Relaxed structures from a DFT study of Mg on Si's site next to P on Si's site in SiC (P63mc)

They can include metastable forms and reference structures, such as a clean host or a free molecule. Learned potentials proposed many of the starting structures, and made any amorphous part.

A periodic cell (C200MgPSi198, charge +1, net moment 2 μB), relaxed in HSE06:
400
Lattice="15.3638 0 0 -7.6819 13.3055 0 0 0 20.1123" pbc="T T T"
Si 6.146 0 -0.001
Si 9.219 0 -0.002
Si 4.609 2.661 -0.002
Si 7.683 2.662 -0.001
Si -3.073 5.322 -0.001
Si -0.001 5.322 -0.001
Si 6.146 5.323 -0.002
Si 9.218 5.323 -0.001
Si -4.609 7.983 -0.001
Si -1.536 7.982 -0.001
Si 1.536 7.983 -0.001
Si -3.073 10.644 -0.001
Si 0.001 10.644 -0.002
Si 3.073 10.644 -0.002
C -0.001 0 1.885
C 3.072 0.001 1.884
C 6.145 0 1.886
C 9.219 0.001 1.885
C 12.289 0.001 1.883
C -1.538 2.662 1.884
C 1.536 2.661 1.885
C 4.608 2.661 1.885
C 7.682 2.662 1.885
C 10.754 2.662 1.885
C -3.074 5.322 1.886
C -0.001 5.322 1.885
C 3.072 5.323 1.883
C 6.145 5.323 1.884
C 9.218 5.323 1.885
C -4.61 7.983 1.886
C -1.537 7.983 1.885
C 1.536 7.983 1.885
C 4.608 7.984 1.884
C 7.681 7.984 1.884
C -6.147 10.645 1.885
C -3.074 10.645 1.887
C 0 10.644 1.884
C 3.073 10.645 1.885
C 6.144 10.644 1.882
Si -0.002 1.776 2.509
Si 3.071 1.774 2.512
Si 6.146 1.775 2.51
Si 9.218 1.775 2.512
Si 12.29 1.775 2.511
Si -1.538 4.435 2.513
Si 1.535 4.437 2.511
Si 4.608 4.437 2.509
Si 7.681 4.436 2.512
Si 10.754 4.436 2.512
Si -3.074 7.096 2.513
Si 0 7.096 2.512
Si 3.072 7.097 2.512
Si 6.144 7.097 2.511
Si 9.217 7.097 2.512
Si -4.61 9.757 2.511
Si -1.536 9.757 2.509
Si 1.536 9.757 2.512
Si 4.608 9.757 2.511
Si 7.679 9.757 2.508
Si -6.145 12.42 2.51
Si -3.075 12.42 2.512
Si 0.001 12.418 2.509
Si 3.072 12.418 2.511
Si 6.142 12.417 2.506
C -0.003 1.776 4.402
C 3.07 1.774 4.408
C 6.145 1.775 4.403
C 9.217 1.774 4.405
C 12.289 1.774 4.406
C -1.538 4.435 4.408
C 1.535 4.437 4.403
C 4.608 4.439 4.401
C 7.681 4.436 4.405
C 10.753 4.436 4.406
C -3.074 7.097 4.406
C -0.001 7.097 4.404
C 3.072 7.097 4.405
C 6.144 7.097 4.403
C 9.217 7.097 4.405
C -4.612 9.759 4.405
C -1.535 9.757 4.401
C 1.536 9.757 4.405
C 4.608 9.757 4.406
C 7.677 9.757 4.402
C -6.147 12.421 4.407
C -3.077 12.421 4.409
C 0.002 12.417 4.401
C 3.072 12.418 4.405
C 6.139 12.416 4.398
Si 3.069 0.004 5.032
Si 9.218 0 5.022
Si 12.288 0 5.022
Si 15.355 0 5.006
Si 1.533 2.665 5.02
Si 4.609 2.667 5.014
Si 7.681 2.662 5.024
Si 10.752 2.662 5.024
Si 13.825 2.661 5.025
Si -0.002 5.324 5.024
Si 3.071 5.323 5.024
Si 6.144 5.324 5.022
Si 9.217 5.323 5.024
Si 12.289 5.323 5.025
Si -4.611 7.984 5.024
Si -1.536 7.983 5.023
Si 1.536 7.983 5.024
Si 4.608 7.983 5.024
Si 7.679 7.983 5.021
Si -3.069 10.643 5.014
Si 0.001 10.643 5.023
Si 3.071 10.644 5.024
Si 6.142 10.645 5.021
Si 9.212 10.644 5.014
Si -1.532 13.304 5.014
C 9.22 -0.001 6.911
C 12.288 0 6.915
C 1.53 2.667 6.906
C 4.608 2.673 6.899
C 7.68 2.661 6.913
C 10.752 2.662 6.912
C 13.825 2.658 6.92
C -0.003 5.325 6.911
C 3.071 5.322 6.913
C 6.144 5.325 6.91
C 9.216 5.324 6.912
C 12.289 5.323 6.914
C -4.612 7.986 6.915
C -1.536 7.983 6.911
C 1.536 7.983 6.912
C 4.608 7.984 6.913
C 7.678 7.984 6.91
C -3.064 10.64 6.899
C 0.002 10.643 6.911
C 3.071 10.643 6.912
C 6.143 10.647 6.917
C 9.204 10.644 6.905
C -1.526 13.3 6.899
C 7.665 13.302 6.885
C 3.06 0.008 6.953
Si 1.484 0.901 7.536
Si 4.634 0.901 7.508
Si 7.687 0.887 7.538
Si 10.752 0.889 7.537
Si 13.824 0.882 7.528
Si 3.068 3.546 7.534
Si 12.286 3.549 7.539
Si -0.005 3.556 7.542
Si 6.147 3.553 7.536
Si 9.216 3.55 7.54
Si -1.538 6.211 7.539
Si 1.534 6.21 7.54
Si 4.607 6.209 7.539
Si 7.68 6.21 7.538
Si 10.752 6.21 7.54
Si -3.07 8.867 7.538
Si 0.001 8.869 7.54
Si 3.071 8.869 7.54
Si 6.144 8.87 7.538
Si 9.212 8.869 7.535
Si -4.607 11.507 7.509
Si -1.532 11.53 7.535
Si 1.537 11.531 7.539
Si 4.602 11.53 7.539
Si 7.675 11.545 7.52
C 1.306 0.946 9.383
C 7.714 0.889 9.432
C 10.761 0.891 9.431
C 4.831 1.005 9.361
C 3.057 3.53 9.43
C 12.289 3.541 9.432
C -0.021 3.58 9.435
C 6.159 3.569 9.43
C 9.219 3.552 9.433
C -1.542 6.213 9.432
C 1.534 6.209 9.433
C 4.606 6.21 9.433
C 7.682 6.213 9.431
C 10.751 6.211 9.433
C -3.062 8.85 9.432
C 0.003 8.868 9.434
C 3.072 8.869 9.433
C 6.148 8.884 9.432
C 9.198 8.866 9.43
C -4.599 11.292 9.362
C -1.528 11.529 9.433
C 1.54 11.53 9.434
C 4.601 11.53 9.433
C 7.672 11.607 9.449
C 13.831 0.852 9.457
Mg 3.051 0.025 10.001
P 15.338 0.032 10.035
Si -1.537 2.675 10.06
Si 1.494 2.671 10.053
Si 4.616 2.701 10.073
Si 7.687 2.664 10.058
Si 10.752 2.663 10.057
Si -3.074 5.324 10.055
Si -0.007 5.338 10.059
Si 3.066 5.319 10.055
Si 6.145 5.337 10.061
Si 9.217 5.324 10.057
Si -4.611 7.984 10.057
Si -1.526 7.976 10.061
Si 1.538 7.981 10.057
Si 4.605 7.986 10.056
Si 7.669 7.98 10.061
Si -3.035 10.616 10.075
Si 0.01 10.638 10.059
Si 3.067 10.638 10.058
Si 9.197 10.633 10.077
Si 6.126 10.652 10.062
Si -1.488 13.293 10.075
Si 1.552 13.3 10.06
Si 4.585 13.292 10.066
C -0.003 0.005 11.864
C 9.224 -0.001 11.944
C 12.286 0 11.943
C 1.537 2.661 11.938
C 4.613 2.667 11.949
C 7.683 2.662 11.942
C 10.754 2.662 11.941
C 13.825 2.663 11.939
C -3.074 5.323 11.94
C -0.001 5.325 11.943
C 3.073 5.321 11.94
C 6.146 5.326 11.944
C 9.217 5.324 11.941
C -4.61 7.986 11.941
C -1.533 7.981 11.944
C 1.538 7.982 11.942
C 4.61 7.984 11.941
C 7.68 7.984 11.943
C 0.004 10.643 11.944
C 3.073 10.643 11.943
C 6.145 10.645 11.94
C 9.215 10.643 11.946
C -3.064 10.64 11.952
C -1.524 13.303 11.952
C -4.584 13.299 12.112
Si 0.001 1.79 12.562
Si 3.079 1.782 12.584
Si 6.151 1.775 12.577
Si 9.219 1.774 12.574
Si 12.287 1.777 12.573
Si -1.537 4.441 12.572
Si 1.536 4.438 12.572
Si 4.611 4.441 12.578
Si 7.682 4.437 12.573
Si 10.754 4.437 12.572
Si -3.072 7.097 12.572
Si 0.002 7.096 12.576
Si 3.073 7.096 12.572
Si 6.144 7.097 12.576
Si 9.218 7.096 12.573
Si -4.603 9.755 12.576
Si -1.528 9.752 12.581
Si 1.538 9.754 12.575
Si 4.605 9.755 12.574
Si 7.678 9.753 12.578
Si -6.134 12.414 12.567
Si -3.053 12.411 12.6
Si 0.01 12.415 12.581
Si 3.07 12.414 12.578
Si 6.133 12.415 12.561
C 0 1.767 14.45
C 6.152 12.423 14.448
C 3.075 1.786 14.477
C 6.147 1.773 14.467
C 9.219 1.774 14.463
C 12.291 1.775 14.46
C -1.536 4.435 14.461
C 1.536 4.435 14.461
C 4.611 4.438 14.466
C 7.682 4.435 14.463
C 10.755 4.436 14.462
C -3.072 7.097 14.462
C 0.002 7.096 14.465
C 3.074 7.096 14.462
C 6.146 7.097 14.464
C 9.219 7.097 14.462
C -4.608 9.76 14.465
C -1.532 9.754 14.468
C 1.539 9.756 14.464
C 4.611 9.758 14.462
C 7.681 9.756 14.462
C -6.16 12.418 14.462
C -3.055 12.409 14.49
C 0.007 12.417 14.468
C 3.075 12.417 14.465
Si 3.077 0 15.076
Si 6.155 -0.001 15.097
Si 9.221 0 15.089
Si 12.292 0.002 15.082
Si 15.361 0.001 15.088
Si -1.537 2.661 15.081
Si 1.536 2.664 15.086
Si 4.614 2.666 15.091
Si 7.683 2.662 15.087
Si 10.754 2.663 15.085
Si -3.073 5.323 15.085
Si 0 5.322 15.086
Si 3.073 5.323 15.086
Si 6.147 5.323 15.087
Si 9.219 5.323 15.085
Si -4.608 7.983 15.086
Si -1.534 7.981 15.088
Si 1.538 7.982 15.087
Si 4.609 7.983 15.086
Si 7.682 7.981 15.087
Si -3.066 10.639 15.096
Si 0.004 10.643 15.09
Si 3.074 10.643 15.087
Si 6.147 10.645 15.082
Si 9.216 10.642 15.086
C -0.001 0.001 16.969
C 3.072 -0.001 16.966
C 6.15 0.001 16.978
C 9.22 0.001 16.972
C 12.294 0 16.966
C -1.535 2.661 16.966
C 1.534 2.661 16.969
C 4.611 2.662 16.974
C 7.683 2.662 16.971
C 10.756 2.661 16.969
C -3.072 5.322 16.969
C 0 5.322 16.97
C 3.073 5.322 16.97
C 6.146 5.323 16.971
C 9.219 5.323 16.97
C -4.608 7.983 16.97
C -1.536 7.982 16.972
C 1.537 7.983 16.971
C 4.609 7.984 16.97
C 7.683 7.984 16.97
C -6.145 10.645 16.969
C -3.071 10.641 16.978
C 0.001 10.644 16.973
C 3.074 10.644 16.971
C 6.146 10.647 16.966
Si 1.538 0.887 17.597
Si 4.61 0.886 17.599
Si 7.685 0.889 17.603
Si 10.756 0.888 17.598
Si 13.827 0.888 17.599
Si -0.001 3.549 17.599
Si 3.073 3.548 17.599
Si 6.147 3.549 17.602
Si 9.219 3.549 17.599
Si 12.292 3.549 17.597
Si -1.536 6.209 17.6
Si 1.536 6.209 17.6
Si 4.609 6.209 17.599
Si 7.683 6.209 17.6
Si 10.755 6.209 17.599
Si -3.072 8.868 17.603
Si 0.001 8.869 17.601
Si 3.073 8.87 17.6
Si 6.146 8.871 17.597
Si 9.219 8.87 17.599
Si -4.608 11.532 17.599
Si -1.535 11.531 17.603
Si 1.538 11.532 17.601
Si 4.609 11.532 17.598
Si 7.682 11.532 17.598
C 1.536 0.887 19.489
C 4.609 0.887 19.49
C 7.683 0.888 19.493
C 10.755 0.888 19.489
C 13.827 0.888 19.489
C -0.001 3.548 19.49
C 3.072 3.548 19.49
C 6.146 3.548 19.492
C 9.219 3.549 19.49
C 12.291 3.548 19.489
C -1.537 6.209 19.491
C 1.536 6.209 19.49
C 4.609 6.21 19.49
C 7.682 6.21 19.49
C 10.755 6.209 19.49
C -3.073 8.87 19.493
C 0 8.87 19.491
C 3.073 8.871 19.49
C 6.145 8.871 19.488
C 9.218 8.871 19.49
C -4.609 11.532 19.49
C -1.536 11.531 19.493
C 1.537 11.532 19.491
C 4.609 11.532 19.488
C 7.682 11.532 19.489
Si 0 0 20.109
Si 3.072 0 20.11
Si 12.291 0.001 20.109
Si -1.537 2.662 20.11
Si 1.536 2.661 20.11
Si 10.755 2.662 20.11
Si 3.072 5.323 20.11
Si 4.609 7.984 20.11
Si 7.682 7.984 20.109
Si -6.146 10.645 20.11
Si 6.145 10.644 20.108

A periodic cell (C200MgPSi198, net moment 1 μB), relaxed in HSE06:
400
Lattice="15.3638 0 0 -7.6819 13.3055 0 0 0 20.1123" pbc="T T T"
Si 3.076 0.001 0.01
Si 9.217 0.001 -0.001
Si 7.68 2.662 -0.001
Si 10.753 2.662 -0.002
Si 3.072 5.321 0
Si 9.216 5.322 -0.002
Si 1.537 7.982 -0.001
Si 4.609 7.983 -0.001
Si -0.002 10.644 0
Si 3.073 10.644 0
Si 6.146 10.645 -0.002
C 3.082 0.001 1.914
C 9.219 0 1.884
C 12.289 0.002 1.883
C 15.353 0.009 1.866
C 1.523 2.67 1.864
C 4.617 2.667 1.866
C 7.68 2.66 1.886
C 10.752 2.662 1.885
C 13.823 2.664 1.882
C -0.004 5.326 1.883
C 3.072 5.322 1.886
C 6.147 5.325 1.883
C 9.217 5.323 1.886
C 12.289 5.322 1.884
C -4.608 7.984 1.89
C -1.537 7.983 1.888
C 1.537 7.983 1.886
C 4.61 7.985 1.885
C 7.683 7.983 1.883
C -6.139 10.633 1.873
C -3.07 10.63 1.859
C -0.004 10.642 1.894
C 3.073 10.645 1.887
C 6.149 10.646 1.887
C -1.534 13.304 1.88
Si 0 1.781 2.507
Si 3.068 1.813 2.519
Si 6.137 1.772 2.51
Si 9.215 1.775 2.514
Si 12.289 1.777 2.513
Si -1.537 4.437 2.513
Si 1.532 4.438 2.517
Si 4.611 4.435 2.517
Si 7.679 4.435 2.514
Si 10.753 4.435 2.513
Si -3.072 7.092 2.513
Si 0.001 7.096 2.512
Si 3.074 7.095 2.515
Si 6.147 7.096 2.512
Si 9.218 7.096 2.511
Si -4.596 9.762 2.494
Si -1.543 9.755 2.504
Si 1.537 9.756 2.514
Si 4.611 9.758 2.514
Si 7.685 9.755 2.508
Si -6.165 12.416 2.474
Si -3.05 12.387 2.513
Si 0.002 12.422 2.518
Si 3.073 12.421 2.513
Si 6.143 12.423 2.51
C 3.059 1.968 4.329
C -6.364 12.302 4.319
C -0.004 1.787 4.401
C 6.13 1.756 4.402
C 9.216 1.775 4.406
C 12.287 1.779 4.406
C -1.54 4.441 4.406
C 7.682 4.435 4.406
C 10.753 4.436 4.406
C 1.513 4.473 4.408
C 4.627 4.463 4.407
C -3.071 7.089 4.407
C -0.004 7.11 4.405
C 3.075 7.103 4.406
C 6.152 7.105 4.405
C 9.228 7.107 4.405
C -1.571 9.744 4.432
C 7.693 9.744 4.404
C -4.538 9.786 4.422
C 1.53 9.755 4.406
C 4.613 9.759 4.406
C -2.917 12.247 4.359
C 0.031 12.419 4.409
C 3.077 12.419 4.405
C 6.126 12.421 4.404
Mg 3.104 0.027 5.016
Si 9.231 0.004 5.031
Si 12.282 0.008 5.032
Si 15.328 0.029 5.045
Si -1.539 2.668 5.028
Si 1.544 2.691 5.017
Si 4.591 2.676 5.018
Si 7.671 2.653 5.026
Si 10.75 2.662 5.028
Si -0.008 5.336 5.03
Si 3.072 5.325 5.025
Si 6.151 5.331 5.03
Si 9.219 5.321 5.028
Si 12.288 5.315 5.03
Si -4.593 7.972 5.036
Si -1.537 7.959 5.039
Si 1.539 7.983 5.029
Si 4.612 7.985 5.028
Si 7.686 7.975 5.034
P -3.034 10.644 5.012
Si 3.074 10.647 5.028
Si 6.15 10.648 5.029
Si 0.009 10.653 5.034
Si -1.521 13.279 5.027
Si -6.137 10.626 5.055
C -3.067 10.642 6.843
C -0.002 0.006 6.922
C 6.142 -0.001 6.913
C 9.22 0.002 6.916
C 12.29 0.003 6.916
C -1.538 2.664 6.915
C 1.534 2.664 6.914
C 4.606 2.66 6.913
C 7.678 2.66 6.912
C 10.752 2.662 6.914
C -0.004 5.326 6.916
C 3.073 5.323 6.913
C 6.147 5.324 6.916
C 9.217 5.323 6.914
C 12.29 5.322 6.915
C -4.608 7.982 6.914
C -1.534 7.977 6.917
C 1.538 7.983 6.914
C 4.611 7.984 6.914
C 7.685 7.982 6.916
C -6.14 10.642 6.923
C 0.003 10.643 6.914
C 3.074 10.645 6.913
C 6.15 10.646 6.914
C -4.62 13.302 7.085
Si 7.678 0.887 7.542
Si 10.753 0.889 7.547
Si 13.827 0.891 7.549
Si 0.004 3.547 7.543
Si 3.071 3.544 7.541
Si 6.137 3.545 7.541
Si 9.214 3.546 7.542
Si 12.29 3.547 7.545
Si -1.536 6.203 7.549
Si 1.537 6.207 7.543
Si 4.608 6.208 7.542
Si 7.68 6.207 7.547
Si 10.754 6.204 7.546
Si -3.069 8.861 7.534
Si 0.004 8.868 7.544
Si 3.075 8.87 7.543
Si 6.146 8.871 7.544
Si -1.527 11.541 7.534
Si 1.541 11.534 7.544
Si 4.611 11.534 7.543
Si 7.683 11.538 7.546
Si 1.548 0.888 7.566
Si 4.59 0.882 7.559
Si 9.217 8.868 7.55
Si -4.615 11.556 7.556
C 7.683 0.886 9.434
C 10.754 0.887 9.437
C 13.823 0.888 9.439
C 3.071 3.547 9.438
C 9.217 3.548 9.434
C 12.289 3.549 9.436
C -0.003 3.552 9.436
C 6.146 3.55 9.435
C -1.538 6.209 9.438
C 1.536 6.21 9.435
C 4.609 6.21 9.435
C 7.682 6.209 9.437
C 10.754 6.209 9.435
C -3.071 8.875 9.423
C 0.001 8.87 9.433
C 3.073 8.871 9.434
C 6.146 8.871 9.435
C 9.217 8.867 9.437
C -4.602 11.505 9.449
C -1.544 11.527 9.425
C 1.536 11.531 9.434
C 4.61 11.532 9.434
C 7.686 11.533 9.438
C 1.518 0.898 9.462
C 4.624 0.897 9.456
Si 3.073 0.001 10.04
Si -0.003 0.005 10.066
Si 6.145 0.003 10.059
Si 9.217 0.001 10.056
Si 12.29 0.001 10.058
Si -1.537 2.663 10.057
Si 1.532 2.664 10.065
Si 4.611 2.663 10.062
Si 7.679 2.661 10.055
Si 10.753 2.662 10.057
Si -3.074 5.321 10.058
Si 0 5.322 10.057
Si 3.072 5.32 10.056
Si 6.144 5.321 10.056
Si 9.217 5.321 10.056
Si -4.609 7.984 10.054
Si -1.535 7.983 10.053
Si 1.538 7.982 10.056
Si 4.609 7.983 10.056
Si 7.68 7.982 10.058
Si -6.143 10.64 10.062
Si -3.073 10.64 10.065
Si -0.002 10.644 10.053
Si 3.073 10.644 10.056
Si 6.148 10.646 10.057
C 9.218 -0.001 11.942
C 12.29 0 11.944
C -1.537 2.662 11.944
C 4.609 2.664 11.948
C 7.681 2.661 11.942
C 10.754 2.661 11.942
C -3.074 5.322 11.943
C 0 5.323 11.943
C 3.072 5.324 11.943
C 6.145 5.323 11.942
C 9.218 5.322 11.942
C -4.608 7.984 11.939
C -1.537 7.985 11.939
C 1.536 7.984 11.941
C 4.609 7.984 11.942
C 7.681 7.984 11.943
C -3.069 10.642 11.947
C -0.001 10.645 11.939
C 3.073 10.645 11.941
C 6.145 10.645 11.943
C 9.216 10.643 11.947
C -4.61 13.304 11.938
C -1.534 13.302 11.945
C 1.535 2.666 11.95
C 7.677 13.304 11.95
Si 0 1.775 12.573
Si 3.072 1.773 12.569
Si 6.144 1.773 12.57
Si 9.217 1.774 12.57
Si 12.29 1.774 12.571
Si -1.536 4.436 12.571
Si 1.537 4.437 12.574
Si 4.608 4.436 12.573
Si 7.681 4.435 12.57
Si 10.754 4.435 12.571
Si -3.072 7.096 12.569
Si 0 7.097 12.569
Si 3.073 7.097 12.57
Si 6.145 7.096 12.57
Si 9.218 7.096 12.569
Si -4.609 9.758 12.571
Si -1.535 9.757 12.573
Si 1.536 9.758 12.569
Si 4.609 9.758 12.57
Si 7.681 9.758 12.573
Si -6.145 12.42 12.57
Si -3.074 12.419 12.569
Si 0 12.418 12.572
Si 3.072 12.419 12.571
Si 6.144 12.418 12.574
C -0.001 1.775 14.464
C 3.072 1.774 14.462
C 6.145 1.774 14.462
C 9.218 1.774 14.462
C 12.29 1.774 14.462
C -1.537 4.436 14.462
C 1.536 4.437 14.465
C 4.608 4.436 14.464
C 7.681 4.435 14.462
C 10.754 4.435 14.462
C -3.073 7.097 14.461
C 0 7.097 14.461
C 3.072 7.097 14.462
C 6.145 7.097 14.462
C 9.218 7.096 14.461
C -4.609 9.757 14.463
C -1.535 9.757 14.464
C 1.536 9.758 14.461
C 4.608 9.758 14.463
C 7.681 9.757 14.464
C -6.146 12.419 14.463
C -3.073 12.418 14.462
C 0 12.418 14.464
C 3.072 12.418 14.463
C 6.144 12.418 14.465
Si 0 0 15.083
Si 3.072 0.001 15.082
Si 6.145 0 15.083
Si 9.218 0 15.084
Si 12.29 0 15.083
Si -1.538 2.662 15.082
Si 1.536 2.661 15.083
Si 4.608 2.661 15.083
Si 7.681 2.661 15.082
Si 10.754 2.661 15.083
Si -3.073 5.323 15.082
Si 0 5.324 15.083
Si 3.072 5.323 15.084
Si 6.145 5.323 15.083
Si 9.218 5.322 15.082
Si -4.609 7.983 15.081
Si -1.536 7.983 15.082
Si 1.536 7.984 15.083
Si 4.609 7.984 15.083
Si 7.681 7.983 15.082
Si -6.146 10.645 15.082
Si -3.073 10.645 15.082
Si 0.001 10.644 15.084
Si 3.072 10.645 15.084
Si 6.144 10.644 15.084
C 0 0.001 16.97
C 3.073 0 16.968
C 6.145 0 16.969
C 9.218 0 16.97
C 12.289 0 16.969
C 1.535 2.662 16.969
C 4.609 2.661 16.969
C 7.682 2.661 16.968
C 10.753 2.661 16.969
C 13.825 2.662 16.967
C -3.074 5.323 16.969
C -0.001 5.324 16.968
C 3.072 5.324 16.969
C 6.145 5.323 16.968
C 9.218 5.322 16.969
C -4.61 7.982 16.966
C -1.536 7.983 16.968
C 1.536 7.984 16.97
C 4.609 7.984 16.97
C 7.681 7.983 16.968
C -6.146 10.644 16.969
C -3.073 10.644 16.969
C 0 10.644 16.97
C 3.072 10.645 16.971
C 6.145 10.644 16.97
Si 1.538 0.887 17.598
Si 4.608 0.887 17.598
Si 7.681 0.888 17.597
Si 10.753 0.888 17.598
Si 13.825 0.889 17.594
Si -0.002 3.55 17.594
Si 3.072 3.549 17.597
Si 6.146 3.549 17.595
Si 9.217 3.548 17.597
Si 12.289 3.549 17.597
Si -1.537 6.209 17.597
Si 1.536 6.209 17.598
Si 4.609 6.209 17.598
Si 7.681 6.209 17.597
Si 10.754 6.209 17.597
Si -3.073 8.868 17.592
Si 0 8.87 17.598
Si 3.072 8.87 17.598
Si 6.145 8.87 17.598
Si 9.218 8.869 17.593
Si -4.609 11.534 17.595
Si -1.535 11.532 17.596
Si 1.536 11.531 17.599
Si 4.609 11.532 17.598
Si 7.681 11.532 17.596
C 1.539 0.887 19.49
C 4.609 0.887 19.491
C 7.682 0.888 19.488
C 10.753 0.888 19.489
C 13.823 0.89 19.484
C 3.072 3.55 19.486
C 9.217 3.549 19.49
C 12.288 3.549 19.488
C -0.005 3.551 19.482
C 6.148 3.551 19.484
C -1.538 6.21 19.49
C 1.536 6.21 19.49
C 4.609 6.21 19.49
C 7.682 6.21 19.488
C 10.753 6.209 19.491
C -3.073 8.866 19.483
C -0.001 8.87 19.491
C 3.073 8.871 19.491
C 6.146 8.871 19.49
C 9.219 8.867 19.485
C -4.608 11.533 19.488
C -1.535 11.531 19.487
C 1.535 11.531 19.493
C 4.609 11.532 19.491
C 7.683 11.531 19.489
Si -0.004 0.006 20.098
Si 6.146 0.001 20.109
Si 12.29 0.002 20.109
Si -1.539 2.664 20.108
Si 1.531 2.666 20.104
Si 4.612 2.665 20.106
Si -3.074 5.322 20.11
Si -0.001 5.322 20.11
Si 6.145 5.322 20.11
Si -4.609 7.982 20.108
Si -1.537 7.983 20.109
Si 7.682 7.982 20.108
Si -6.143 10.64 20.098
Si -3.072 10.639 20.093
